Q: What does one-shot HSE06 on r2SCAN+rVV10 orbitals and geometries give for an isolated slab with 5 metal-atom layers built from bulk ferroelectric Pca21 ZrO2 in the (111) orientation (polar direction [001], 1×2 periodicity, adsorbed F⁻ (positive face) and F substituting for lattice O (negative face), each at 3 per 92 Å² cell) (remark: this method missed its lab check; the k-mesh can miss a band edge)?
A: The E_vac − E_VBM(bulk) at the positive polar surface is 7.85 eV and the bulk-based ionization potential (IP) of the negative polar face is 7.47 eV.

Task: estimate the r2SCAN+rVV10 result for an isolated slab with 8 metal-atom layers built from bulk ferroelectric Pca21 HfO2 in the (011) orientation (polar axis along c, 1 O per surface replaced by 2 F each, per 37 Å² cell) (remark: not checked against measurements; it may have no barrier to the lower form; only metastable; the k-mesh can miss a band edge).
Answer: ionization energy at the positive polar face 7.15 eV, VBM depth below the vacuum level of the negative polar face 8.46 eV, electron affinity (positive polarization face) 3.27 eV, electron affinity χ of the negatively poled surface 4.59 eV and theoretical Eg (counting any surface states) 3.88 eV